P6/mmm YGa2(0001) on P21/m V2O5(001) was studied in r²SCAN+rVV10 (remark: this method failed a lab check: work of separation), where its work of separation equals 4.77 J/m².